N-doped (20-21)[1-210] symmetric tilt GB in hcp Ru, 0.72 nm² per solute atom
functional: r2SCAN
remark: only its sign was checked against measurements; the host has moments that may be an artifact
Rice-Wang change in the work of separation per solute atom (negative if embrittling) (solute left where the cleavage finds it): -1.54 eV
change in the work of separation per area (solute left where the cleavage finds it): -0.34 J/m²